First-principles data

hexagonal Hg<sub>3</sub>Eu (P6<sub>3</sub>/mmc, no. 194), (0001) slab, t<sub>film</sub> = 7.6 Å
functional: DFT (PBEsol)
remark: not the ground state
WF: 3.76 eV

BaPtTe (P63/mmc)
functional: SevenNet-l3i5 (machine-learned potential)
volume: 30.1 Å³/atom

Co2Ag3Cu3 (C2/m)
functional: vdW-DF2
magnetic moment per atom: 0.38 μB/atom

In<sub>2</sub>PdLa, (001) film, thickness ≈ 11 Å
functional: HISS
mean density of states in a window of roughly ±0.2 eV centred on E<sub>F</sub>: 0.400 states/eV per atom

monoclinic Hf<sub>3</sub>GeO<sub>8</sub> (P2/m, no. 10), neutral hafnium vacancy (site 2 of 2), cell size N<sub>atoms</sub> = 24
functional: DFT (r2SCAN)
average outward relaxation of the first-neighbor shell around the defect: 0.174 Å
largest atomic shift in the host crystal: 0.477 Å

orthorhombic AlGa<sub>4</sub>InP<sub>6</sub> (Pmm2, no. 25), neutral phosphorus vacancy (site 1 of 6), 24-site supercell, all Δμ = 0 relative to the elemental phases
functional: DFT (PBEsol)
defect formation enthalpy ΔH<sub>f</sub>: 3.02 eV

PbAu<sub>2</sub>Y<sub>2</sub>, (100) film, ~8 Å thick, outermost Au replaced by Ag
functional: hybrid DFT (HSE06)
WF: 3.42 eV

YPd2Al3 (P6/mmm), neutral Y vacancy, 54-atom cell, from the pure elements
functional: MACE-MPA-0 (machine-learned potential)
defect formation enthalpy ΔH<sub>f</sub>: 4.09 eV

rhombohedral GaCr<sub>3</sub>Mg<sub>2</sub>S<sub>8</sub> (R-3m, no. 166), neutral magnesium vacancy, 28-site supercell, all Δμ = 0 relative to the elemental phases
functional: SevenNet-0 (machine-learned potential)
remark: not the ground state
defect formation enthalpy ΔH<sub>f</sub>: 3.01 eV

Ti5Sb (Cmmm), (100) surface, 12.0 Å film
functional: DFT (r2SCAN)
E<sub>surf</sub>: 1.70 J m⁻²

Mg2BiPO6 (Cmcm), S substituting for O (4-fold site), 1 in 24
functional: hybrid DFT (HSE06)
substitution energy E<sub>sub</sub>: 3.60 eV

cubic InZn<sub>4</sub>Ag (F-43m, no. 216), neutral antisite indium on the zinc sublattice, 24-site supercell, all Δμ = 0 relative to the elemental phases
functional: DFT (PBEsol)
remark: doubtful
defect formation enthalpy ΔH<sub>f</sub>: 0.81 eV

Ta2AuAl (I4/mmm), (100) surface, 7.8 Å film
functional: DFT (PBEsol)
E<sub>surf</sub>: 2.39 J m⁻²

monoclinic AgBrCl (P2<sub>1</sub>/m, no. 11), sheet, 1-layer
functional: rVV10
WF: 6.72 eV

trigonal Rh<sub>2</sub>Sc<sub>3</sub> (P-3m1, no. 164), (0001) slab, t<sub>film</sub> = 5.5 Å
functional: DFT (r2SCAN)
E<sub>surf</sub>: 0.98 J m⁻²

rhombohedral PtLa<sub>2</sub>Ba (R-3m, no. 166), (11-20) slab, t<sub>film</sub> = 10.6 Å
functional: HISS
remark: doubtful: it includes the strain energy of another functional's geometry
E<sub>surf</sub>: 0.66 J m⁻²

orthorhombic Ga<sub>3</sub>NAs<sub>2</sub> (Pmm2, no. 25), neutral nitrogen vacancy, cell size N<sub>atoms</sub> = 24
functional: hybrid DFT (HSE06)
theoretical energy of the lowest unoccupied state relative to the highest occupied state: 0.000 eV

trigonal Al<sub>9</sub>Ga<sub>15</sub>Se<sub>12</sub>PS<sub>11</sub> (P31m, no. 157)
functional: PBEsol+D3(BJ)
remark: doubtful
maximum spin magnetic moment on a single atom: 0.017 μB

orthorhombic In<sub>5</sub>Hf<sub>6</sub>Sb (Cmmm, no. 65), (010) slab, t<sub>film</sub> = 6.6 Å
functional: hybrid DFT (HSE06)
theoretical band gap: 0.00 eV

Mg4Pd5Cu (P4/mmm)
functional: r²SCAN+D3(BJ)-ATM
mean density of states in a window of roughly ±0.4 eV centred on E<sub>F</sub>: 0.284 states/eV per atom

rhombohedral ordered PbS<sub>0.25</sub>Se<sub>0.5</sub>Te<sub>0.25</sub> (R3m, no. 160)
functional: DFT (PBEsol)
remark: doubtful: the gap is so narrow that the bands may be inverted
electron effective mass: 0.11 m₀

monoclinic HgBa<sub>2</sub>PSb (P2<sub>1</sub>/m, no. 11), (100) slab, t<sub>film</sub> = 7.6 Å
functional: r²SCAN+SOC
remark: doubtful: it includes the strain energy of another functional's geometry
E<sub>surf</sub>: 0.32 J m⁻²

rhombohedral SrBaSbI (R3m, no. 160), (11-20) slab, t<sub>film</sub> = 7.3 Å
functional: MS1
EA: 2.26 eV

hexagonal NaIBr<sub>2</sub> (P6<sub>3</sub>/mmc, no. 194), (11-20) slab, t<sub>film</sub> = 11.5 Å
functional: r²SCAN+D3(BJ)
E<sub>surf</sub>: 0.19 J m⁻²

orthorhombic ordered Cd<sub>0.5</sub>Hg<sub>0.25</sub>Zn<sub>0.25</sub>Te (Pmm2, no. 25)
functional: DFT (r2SCAN)
theoretical largest eigenvalue gap in the neighborhood of the Fermi level: 0.739 eV
theoretical energy of the lowest unoccupied state relative to the highest occupied state: 0.739 eV

K2InBiBr6 (R3), Ti substituting for Bi, 1 in 4
functional: r²SCAN+rVV10
cell spin magnetic moment: 1 μB
maximum spin magnetic moment on a single atom: 0.930 μB

cubic cobalt indate (Fd-3m, no. 227), neutral indium vacancy, cell size N<sub>atoms</sub> = 28
functional: PBEsol0
theoretical largest eigenvalue gap in the neighborhood of the Fermi level: 1.242 eV
theoretical energy of the lowest unoccupied state relative to the highest occupied state: 0.890 eV
cell spin magnetic moment: 15 μB
maximum spin magnetic moment on a single atom: 2.995 μB

monoclinic Sn<sub>2</sub>Pd<sub>4</sub>Ca<sub>3</sub> (C2/m, no. 12)
functional: r²SCAN+SOC
remark: doubtful
mean density of states in a window of roughly ±0.4 eV centred on E<sub>F</sub>: 0.428 states/eV per atom

monoclinic TaRhO<sub>4</sub> (P2/c, no. 13), (001) slab, t<sub>film</sub> = 10.2 Å
functional: DFT (r2SCAN)
EA: 5.48 eV

tetragonal gadolinium tetraboride (P4/mbm, no. 127), carbon on the boron site (site 3 of 3), 1/32 substitution
functional: DFT (PBEsol)
mean density of states in a window of roughly ±0.4 eV centred on E<sub>F</sub>: 0.182 states/eV per atom
spin polarization P close to the Fermi level: -38.17 %
cell spin magnetic moment: 55.11 μB
maximum spin magnetic moment on a single atom: 6.874 μB

Zr6GeSb2 (P-62m), (10-10) surface, 19.5 Å film
functional: DFT (PBEsol)
WF: 3.81 eV

PdCoIn4 (P4/mmm)
functional: hybrid DFT (HSE06)
mean density of states in a window of roughly ±0.4 eV centred on E<sub>F</sub>: 0.421 states/eV per atom
G<sub>VRH</sub>: 35.83 GPa
VRH-averaged elastic modulus E: 95.13 GPa
stiffness matrix element C11: 138.2 GPa
stiffness matrix element C12: 68.97 GPa
stiffness matrix element C13: 69.07 GPa